* MgZn₄S₂Se₃ (space group R3m, rhombohedral): PBEsol calculated VBM–CBM gap 1.44 eV
* Sr₂ZnAgP₂ (space group P6̄m2, hexagonal): PET-OMat-S (machine-learned potential) E_f -0.69 eV per atom
* Cd₂HgZnSe₂S₂ (space group Pmm2, orthorhombic): Stillinger-Weber (force field) bulk modulus 64 GPa
* K3ScNb2O8 (space group P-3m1), on the lattice of K3LuNb2O8: r2SCAN average nearest-neighbour interatomic distance 2.050 Å, mean distance d_avg of the 6 nearest atoms from the Sc site 2.140 Å
* 4H-zinc monosulfide (space group P6₃mc, hexagonal), +1% [0001] uniaxial strain: HSE06 unit-cell edge length a 3.836 Å, c lattice constant 12.69 Å, density ρ 4.001 g/cm³, average nearest-neighbour interatomic distance 2.357 Å, distance from zinc to the closest atom in its first coordination shell 2.356 Å, largest Zn–ligand distance in the first coordination shell 2.369 Å [measured: unstrained ZnS (4H, P63mc): a = 3.82, c = 12.48 Å; unstrained ZnS (phase not stated): density = 4.079 g/cm³ (300 K)]
* SnGe₃C₄ (space group Amm2, orthorhombic): r2SCAN density ρ 5.891 g/cm³, average nearest-neighbour interatomic distance 1.988 Å, unit-cell edge length a 3.303 Å, lattice parameter b 7.996 Å, c lattice constant 8.211 Å, average nearest-neighbor distance around Ge (CN = 4) 2.002 Å
* Ba₃NiO₄ (space group R3̄c, rhombohedral), -1.2% [112̄0] uniaxial strain: MACE-MPA-0+D3(BJ) (machine-learned potential) strain energy 0.866 meV atom⁻¹, stress along the uniaxial loading direction (positive for tension) -1.259 GPa
* Mn₂CoAl (space group F4̄3m, cubic), +3% biaxial (110) strain at constant perpendicular cell length: r²SCAN+rVV10 (remark: doubtful: the run may have ended in a false, metastable or unconverged electronic or spin state) largest single-site spin moment (m_max) 3.704 μB